{"compound": "hydrogen-covered (000-1) surface of 4H-SiC", "system": "neutral Sn atom on Si's site, 0.98 nm² cell", "method": "rev-vdW-DF2//r²SCAN+rVV10", "remark": "r2SCAN+rVV10 missed its lab check", "segregation energy from the sixth atomic layer to the second atomic layer (negative if favourable) [eV]": -0.17, "segregation energy from the sixth atomic layer to the fourth atomic layer (negative if favourable) [eV]": 0.01}
{"compound": "hydrogen-covered 4H-SiC(000-1)", "system": "neutral Al atom on Si's site, 0.98 nm² cell", "method": "HSE06-D3(BJ)//r²SCAN+rVV10", "remark": "r2SCAN+rVV10 missed its lab check", "segregation energy from the sixth atomic layer to the second atomic layer (negative if favourable) [eV]": 0.18, "segregation energy from the sixth atomic layer to the fourth atomic layer (negative if favourable) [eV]": -0.03}